Computed values

r²SCAN run on TaPd5Si [#123] finished: bulk modulus B_0 = 202 GPa
CHGNet 0.3.0 (machine-learned potential) run on NiGaPb2O6 [#146] finished: bulk modulus B_0 = 88 GPa
HSE03 run on W3Pt2Ni [#123] finished: bulk modulus B_0 = 314 GPa
MACE-MPA-0 (machine-learned potential) run on SmNiSi [#109] finished: bulk modulus B_0 = 94 GPa
r²SCAN run on ordered Mg0.75Hg0.25Se [#25] finished: bulk modulus B_0 = 50 GPa
MACE-MPA-0 (machine-learned potential) run on CsRbLi4As2 [Pmm2] finished: bulk modulus B_0 = 18 GPa
PET-OMat-S (machine-learned potential) run on Nd3GeN [Pm-3m] finished: bulk modulus B_0 = 79 GPa
r²SCAN run on TiTa3Nb2Ru6 [#99] finished: bulk modulus B_0 = 244 GPa